First-principles data

[r2SCAN] MgVN2 (P2/c, no. 13): calculated band gap = 0.1 eV
[HSE06] CaHf4O9 (P-1, no. 2): calculated band gap = 5.9 eV
[DD-r2SCANH with spin-orbit coupling] FrPaS3 (Pm-3m, no. 221): calculated band gap = 1.9 eV
[HSE06] HgO (mercuric oxide) (P3121, no. 152): calculated band gap = 3.0 eV [observed: HgO (montroydite, Pnma): band gap 1.9 eV]